DFT results

compound & case & method & remark & result \\
\hline
(2×1) oxygen-covered W(110) surface (½ ML in threefold sites) & reaction MoO2Cl2 → MoO2Cl* + Cl* at a full inhibitor layer of (dimethylamino)trimethylsilane (bound by SiMe3(NMe2) → SiC3H9* + C2H6N*; 1.2 per nm²), 1.70 nm² supercell, gas pressure 10 Pa & transition-state theory on r2SCAN+rVV10 & not checked against measurements; an unconfirmed saddle; the product can fall back, so it assumes a further step that takes 1 s; with estimated vibrations & log10(net TOF / s⁻¹) at 250 °C, without competing reactions 2.4; log10(net TOF / s⁻¹) at 400 °C, without competing reactions 1.9; log10(net TOF / s⁻¹) at 550 °C, without competing reactions 1.0 \\
H-passivated Si(100)-2×1 with each dimer atom bonded to one H & reaction Mo(NtBu)2(NMe2)2 → MoC12H30N4(H)* (in which the surface's Si-H bond parts, with what it took from the surface in brackets; Mo(NtBu)2(NMe2)2 = bis(tert-butylimido)bis(dimethylamido)molybdenum), 2.36 nm² supercell, gas pressure 10 Pa & transition-state theory on r2SCAN+rVV10 & this method missed its lab check on sticking probabilities; from a constrained structure, not a true saddle; with estimated vibrations & log10(A / s⁻¹) for the reaction from the adsorbed state at 250 °C 13.3; base-10 logarithm of the unimolecular rate constant from the adsorbed state in s⁻¹ at 250 °C 9.6 \\
amorphous SiO$_{2}$ with 4.1 OH/nm² & reaction O-H* + Si(NCO)4 → O-Si(NCO)3* + HNCO at a full inhibitor layer of (dimethylamino)trimethylsilane (bound by SiMe3(NMe2) + H* → SiC3H9* + C2H7N; 2.8 per nm²), 1.45 nm² supercell, gas pressure 10 Pa & transition-state theory on r2SCAN+rVV10 & not checked against measurements; one patch of a glass that a learned potential made; the slab has a lower form; with estimated vibrations & log10(A / s⁻¹) for the reaction from the adsorbed state at 250 °C 10.0; base-10 logarithm of the unimolecular rate constant from the adsorbed state in s⁻¹ at 250 °C -14.3 \\
a-MoO$_{3}$ with 4.1 OH/nm² (Mo native oxide model) & tetrakis(dimethylamido)hafnium adsorbed on a full inhibitor layer of bis(dimethylamino)dimethylsilane (bound by SiMe2(NMe2)2 + H* → SiC4H12N* + C2H7N; 2.0 per nm²), supercell area of 1.46 nm² & r2SCAN+rVV10 & not checked against measurements; includes a rearrangement of the surface; one patch of a glass that a learned potential made & molecular adsorption energy, E(surface + molecule) − E(surface) − E(molecule) -1.27 eV \\
amorphous Al$_{2}$O$_{3}$ slab terminated by 7.2 F per nm² & reaction RuCp2 → Ru(C5H5)* + C5H5* (RuCp2 = bis(cyclopentadienyl)ruthenium), supercell area of 1.11 nm² & r2SCAN+rVV10 & a structure isn't fully relaxed; one patch of a glass that a learned potential made; the slab has a lower form & QTAIM charge of the reacting Al atom at the transition state 2.56 e; QTAIM charge of the reacting F atom at the transition state -0.93 e; QTAIM charge of the reacting Ru atom at the transition state 0.84 e \\
wurtzite-type CoO(0001) surface with a bridging OH coverage of 5.7 nm⁻² (model of the native oxide of Co) & HfCl4 adsorbed on a full inhibitor layer of 3-hexyne (bound by hexyne + H* → C6H11*; 2.8 per nm²), supercell area of 1.40 nm² & r2SCAN+rVV10 & not checked against measurements & molecular adsorption energy, E(surface + molecule) − E(surface) − E(molecule) -0.37 eV \\
clean Ru(10$\bar{1}$0) & reaction Ru(EtCp)2 → C14H17Ru* + H* (by C-H scission; Ru(EtCp)2 = bis(ethylcyclopentadienyl)ruthenium), supercell area of 0.92 nm² & r2SCAN+rVV10 & this method missed its lab check on barriers; crowded by its periodic images; its electronic state is in doubt; r2SCAN+rVV10's magnetism here may be an artefact & energy of the transition state with respect to the separated reactants -3.50 eV \\
(0001) facet of hexagonal La$_{2}$O$_{3}$ bearing 10.0 hydroxyl (OH) groups per square nanometer & reaction [C6H6N]* + HfCl4 → Cl* + [C6H6N]HfCl3 at a full inhibitor layer of aniline (bound by aniline + OH* → C6H6N* + H2O; 3.3 per nm²), less one molecule per cell,, 1.20 nm² supercell, gas pressure 10 Pa & transition-state theory on r2SCAN+rVV10 & not checked against measurements; from a constrained structure, not a true saddle; in the adsorbed product the ligand only bridges to the surface; the constraint may raise the top; the products lie above the transition state; the slab has a lower form; the surface has many forms, and lower ones may exist; with estimated vibrations & log10(net TOF / s⁻¹) at 150 °C, without competing reactions 4.1; log10(net TOF / s⁻¹) at 250 °C, without competing reactions 4.1; log10(net TOF / s⁻¹) at 350 °C, without competing reactions 4.1 \\